Simulation summary

amorphous In-Ga-Zn oxide (In:Ga:Zn = 1:3:6), O atom (neighbours Zn at 2.01 Å (which has 4 O), Ga at 2.06 Å (5 O), Zn at 2.16 Å (5 O), In at 2.21 Å (6 O)), defect-free, quenched sample 4, 1 eV broadening, energy scale calibrated to ZnO's measured peak
functional: r²SCAN with half a core hole
remark: not checked against measurements; a learned potential made the glass
O K-edge XAS peak cross-section (1st of 3 peaks): 1.28 Mb
peak absorption cross section at the oxygen K edge (2nd peak out of 3): 1.06 Mb
O K-edge XAS peak height (absolute cross section, 3rd of 3 peaks): 0.77 Mb

amorphous oxide of In and Ga in the atomic ratio 3:1, O atom (neighbours In at 2.09 Å (which has 5 O), In at 2.15 Å (6 O), Ga at 2.16 Å (5 O), In at 2.38 Å (6 O)), non-defective cell, melt-quench realization 4, spectrum broadened by 1 eV, photon energies calibrated using the experimental ZnO peak
functional: r²SCAN with a full core hole
remark: not checked against measurements; a learned potential made the glass
O K-edge XAS peak cross-section (1st of 2 peaks): 1.13 Mb
peak absorption cross section at the oxygen K edge (2nd peak out of 2): 0.69 Mb

amorphous oxide with a metal composition of In:Ga:Zn = 3:1:2, O atom (neighbours Ga at 1.81 Å (which has 4 O), Zn at 1.90 Å (5 O), In at 2.23 Å (6 O); 3.4 Å from the defect) at an O vacancy (charge 0; the missing O was bonded to 2 In and 1 Ga; nearest metals In at 1.7 Å, In at 2.3 Å, Ga at 2.4 Å, Ga at 3.1 Å and Zn at 3.5 Å), convolved with a 1 eV broadening function, energies calibrated on the observed peak of ZnO
functional: r²SCAN with half a core hole
remark: not checked against measurements; a learned potential made the glass; it may ionize in a larger cell
O K-edge XAS peak cross-section (1st of 3 peaks): 0.84 Mb
peak absorption cross section at the oxygen K edge (2nd peak out of 3): 1.05 Mb
O K-edge XAS peak height (absolute cross section, 3rd of 3 peaks): 0.53 Mb

amorphous In-Ga-Zn oxide (In:Ga:Zn = 2:2:1), mean spectrum of 8 random O atoms, defect-free, quenched sample 1, 1 eV broadening, energy scale calibrated to ZnO's measured peak
functional: r²SCAN with a full core hole
remark: not checked against measurements; a learned potential made the glass
O K-edge XAS peak cross-section (1st of 2 peaks): 1.00 Mb
peak absorption cross section at the oxygen K edge (2nd peak out of 2): 0.89 Mb

amorphous oxide with a metal composition of In:Ga:Zn = 10:1:1, O atom (neighbours In at 2.07 Å (which has 5 O), In at 2.10 Å (6 O), In at 2.10 Å (6 O)), non-defective cell, melt-quench realization 2, spectrum broadened by 1 eV, photon energies calibrated using the experimental ZnO peak
functional: r²SCAN with half a core hole
remark: not checked against measurements; a learned potential made the glass
O K-edge XAS peak cross-section (1st of 2 peaks): 1.10 Mb
peak absorption cross section at the oxygen K edge (2nd peak out of 2): 1.20 Mb

InGaZnO4 with an amorphous structure, O atom (neighbours Ga at 1.97 Å (which has 5 O), In at 2.06 Å (5 O), Ga at 2.17 Å (5 O), In at 2.22 Å (6 O)), non-defective cell, melt-quench realization 8, spectrum broadened by 1 eV, photon energies calibrated using the experimental ZnO peak
functional: r²SCAN with half a core hole
remark: not checked against measurements; a learned potential made the glass
O K-edge XAS peak cross-section (1st of 2 peaks): 1.58 Mb
peak absorption cross section at the oxygen K edge (2nd peak out of 2): 0.87 Mb

amorphous oxide with a metal composition of In:Ga:Zn = 4:2:3, O atom (neighbours Zn at 2.02 Å (which has 4 O), In at 2.06 Å (6 O), Zn at 2.07 Å (4 O), In at 2.14 Å (5 O)), quenched structure 3 without defects, reorganized into a lower-energy form, spectrum broadened by 1 eV, energy scale aligned using the measured ZnO peak
functional: r²SCAN with a full core hole
remark: not checked against measurements; a learned potential made the glass
O K-edge XAS peak cross-section (1st of 4 peaks): 0.67 Mb
peak absorption cross section at the oxygen K edge (2nd peak out of 4): 0.81 Mb
O K-edge XAS peak height (absolute cross section, 3rd of 4 peaks): 0.82 Mb
O K-edge XAS peak cross-section (peak 4 of 4): 0.41 Mb

amorphous oxide with a metal composition of In:Ga:Zn = 5:1:3, O atom (neighbours Zn at 1.99 Å (which has 4 O), Zn at 1.99 Å (4 O), Ga at 2.05 Å (5 O), In at 2.10 Å (5 O)), non-defective cell, melt-quench realization 3, spectrum broadened by 1 eV, photon energies calibrated using the experimental ZnO peak
functional: LAK with a full core hole on r²SCAN geometries
remark: not checked against measurements; a learned potential made the glass
O K-edge XAS peak cross-section (1st of 3 peaks): 0.95 Mb
peak absorption cross section at the oxygen K edge (2nd peak out of 3): 0.93 Mb
O K-edge XAS peak height (absolute cross section, 3rd of 3 peaks): 0.45 Mb

Ga2O3 with an amorphous structure, O atom (neighbours Ga at 1.84 Å (which has 4 O), Ga at 1.86 Å (4 O), Ga at 2.03 Å (5 O)), non-defective cell, melt-quench realization 1, spectrum broadened by 1 eV, photon energies calibrated using the experimental ZnO peak
functional: r²SCAN with half a core hole
remark: not checked against measurements; a learned potential made the glass
O K-edge XAS peak cross-section (1st of 3 peaks): 1.10 Mb
peak absorption cross section at the oxygen K edge (2nd peak out of 3): 1.03 Mb
O K-edge XAS peak height (absolute cross section, 3rd of 3 peaks): 0.55 Mb

In2O3 with an amorphous structure, O atom (neighbours In at 2.05 Å (which has 4 O), In at 2.07 Å (5 O), In at 2.08 Å (5 O)), non-defective cell, melt-quench realization 2, spectrum broadened by 1 eV, photon energies calibrated using the experimental ZnO peak
functional: LAK with a full core hole on r²SCAN geometries
remark: not checked against measurements; a learned potential made the glass
O K-edge XAS peak cross-section (1st of 3 peaks): 0.87 Mb
peak absorption cross section at the oxygen K edge (2nd peak out of 3): 0.68 Mb
O K-edge XAS peak height (absolute cross section, 3rd of 3 peaks): 0.72 Mb

amorphous oxide with a metal composition of In:Ga:Zn = 1:3:2, O atom (neighbours Ga at 1.86 Å (which has 4 O), Ga at 1.94 Å (4 O), Zn at 2.17 Å (5 O), In at 2.20 Å (5 O)), non-defective cell, melt-quench realization 2, spectrum broadened by 1 eV, photon energies calibrated using the experimental ZnO peak
functional: LAK with a full core hole on r²SCAN geometries
remark: not checked against measurements; a learned potential made the glass
O K-edge XAS peak cross-section (1st of 2 peaks): 1.10 Mb
peak absorption cross section at the oxygen K edge (2nd peak out of 2): 1.05 Mb

amorphous oxide with a metal composition of In:Ga:Zn = 1:1:4, O atom (neighbours Zn at 1.94 Å (which has 4 O), Zn at 1.96 Å (4 O), Zn at 1.97 Å (4 O), Zn at 2.05 Å (5 O)), non-defective cell, melt-quench realization 4, spectrum broadened by 1 eV, photon energies calibrated using the experimental ZnO peak
functional: LAK with a full core hole on r²SCAN geometries
remark: not checked against measurements; a learned potential made the glass
O K-edge XAS peak cross-section (1st of 3 peaks): 0.92 Mb
peak absorption cross section at the oxygen K edge (2nd peak out of 3): 0.82 Mb
O K-edge XAS peak height (absolute cross section, 3rd of 3 peaks): 0.48 Mb

amorphous In-Ga-Zn oxide (In:Ga:Zn = 5:1:6), O atom (neighbours Zn at 1.94 Å (which has 3 O), In at 2.09 Å (6 O), In at 2.16 Å (6 O); 3.1 Å from the defect) at an O vacancy (charge 0; the missing O was bonded to 1 In, 1 Ga and 1 Zn; nearest metals Zn at 1.5 Å, Ga at 1.7 Å, In at 2.7 Å, Zn at 3.2 Å and Zn at 3.4 Å), 1 eV broadening, energy scale calibrated to ZnO's measured peak
functional: LAK with a full core hole on r²SCAN geometries
remark: not checked against measurements; a learned potential made the glass; it may ionize in a larger cell
O K-edge XAS peak cross-section (1st of 5 peaks): 0.70 Mb
peak absorption cross section at the oxygen K edge (2nd peak out of 5): 0.66 Mb
O K-edge XAS peak height (absolute cross section, 3rd of 5 peaks): 0.84 Mb
O K-edge XAS peak cross-section (peak 4 of 5): 0.83 Mb
O K-edge XAS peak cross-section (peak 5 of 5): 0.35 Mb

amorphous oxide with a metal composition of In:Ga:Zn = 2:1:2, O atom (neighbours Ga at 1.91 Å (which has 5 O), Zn at 1.94 Å (4 O), In at 2.07 Å (6 O)), non-defective cell, melt-quench realization 1, spectrum broadened by 1 eV, photon energies calibrated using the experimental ZnO peak
functional: r²SCAN with half a core hole
remark: not checked against measurements; a learned potential made the glass
O K-edge XAS peak cross-section (1st of 3 peaks): 1.09 Mb
peak absorption cross section at the oxygen K edge (2nd peak out of 3): 0.79 Mb
O K-edge XAS peak height (absolute cross section, 3rd of 3 peaks): 0.66 Mb

amorphous oxide with a metal composition of In:Ga:Zn = 1:1:2, O atom (neighbours Zn at 1.90 Å (which has 5 O), In at 2.04 Å (5 O), In at 2.09 Å (6 O)), quenched structure 1 without defects, reorganized into a lower-energy form, spectrum broadened by 1 eV, energy scale aligned using the measured ZnO peak
functional: r²SCAN with a full core hole
remark: not checked against measurements; a learned potential made the glass
O K-edge XAS peak cross-section (1st of 4 peaks): 0.79 Mb
peak absorption cross section at the oxygen K edge (2nd peak out of 4): 0.64 Mb
O K-edge XAS peak height (absolute cross section, 3rd of 4 peaks): 0.46 Mb
O K-edge XAS peak cross-section (peak 4 of 4): 0.45 Mb

amorphous In-Zn oxide (In:Zn = 1:3), O atom (of a hydroxyl; neighbours Zn at 2.05 Å (which has 4 O), Zn at 2.06 Å (4 O), Zn at 2.08 Å (5 O); H at 0.985 Å; 0.98 Å from the defect) at interstitial H (charge +1; as a hydroxyl; nearest metals Zn at 2.5 Å, Zn at 2.5 Å, Zn at 2.6 Å, Zn at 2.6 Å and Zn at 2.6 Å), 1 eV broadening, energy scale calibrated to ZnO's measured peak
functional: r²SCAN with half a core hole
remark: not checked against measurements; a learned potential made the glass; includes a lasting rearrangement of the glass
O K-edge XAS peak cross-section (1st of 3 peaks): 1.03 Mb
peak absorption cross section at the oxygen K edge (2nd peak out of 3): 1.60 Mb
O K-edge XAS peak height (absolute cross section, 3rd of 3 peaks): 0.72 Mb